Simulation summary

SevenNet-l3i5 (machine-learned potential) run on Pb2ZrHfO6 (P4mm) finished: V/N = 14.9 A^3/atom